Computed values

Q: What does HSE06 (relaxed in HSE06) give for O_i in low-density a-InGaZnO₄ (ρ = 4.75 g/cm³) (remark: a learned potential made the glass; not checked against measurements, and a related check on crystals missed)?
A: The standard deviation over sites of the effective correlation energy U is 0.44 eV.

Q: What does DD-PBE0 give for a-InGaZnO (In:Ga:Zn = 2:3:1) with one O atom replaced by N (remark: a learned potential made the glass; not checked against measurements, and a related check on crystals missed; a single hole may be bound too weakly)?
A: The standard deviation over sites of the effective correlation energy U is 0.64 eV.

Q: What does DFT-r2SCAN give for the N dopant at the O site of amorphous In-Zn-O with cation ratio In:Zn = 1:5 (remark: a learned potential made the glass; not checked against measurements, and a related check on crystals missed; a single hole may be bound too weakly)?
A: The standard deviation over sites of the effective correlation energy U is 0.29 eV.

Q: What does HISS give for a-InGaZnO (In:Ga:Zn = 3:1:2) with one O atom replaced by N (remark: a learned potential made the glass; not checked against measurements, and a related check on crystals missed; a single hole may be bound too weakly)?
A: The standard deviation over sites of the effective correlation energy U is 1.12 eV.

Task: estimate the HISS result for the N_O defect in amorphous In₂O₃ (remark: a learned potential made the glass; not checked against measurements, and a related check on crystals missed; a single hole may be bound too weakly).
Answer: standard deviation over sites of the effective correlation energy U 0.80 eV

Q: What does HSE06 (relaxed in HSE06) give for a-InGaZnO (In:Ga:Zn = 1:4:1) with one O atom replaced by N (remark: a learned potential made the glass; not checked against measurements, and a related check on crystals missed)?
A: The standard deviation over sites of the effective correlation energy U is 0.60 eV.

Task: estimate the HSE06 (relaxed in HSE06) result for the N dopant at the O site of amorphous In-Zn-O with cation ratio In:Zn = 5:1 (remark: a learned potential made the glass; not checked against measurements, and a related check on crystals missed).
Answer: standard deviation over sites of the effective correlation energy U 0.50 eV

Task: estimate the HSE06 (relaxed in HSE06) result for interstitial O in amorphous In-Ga-Zn oxide (In:Ga:Zn = 5:1:6) (remark: a learned potential made the glass; not checked against measurements, and a related check on crystals missed).
Answer: standard deviation over sites of the effective correlation energy U 0.39 eV

Q: What does HISS give for a-InGaZnO (In:Ga:Zn = 2:1:1) with one O atom replaced by N (remark: a learned potential made the glass; not checked against measurements, and a related check on crystals missed; a single hole may be bound too weakly)?
A: The standard deviation over sites of the effective correlation energy U is 0.77 eV.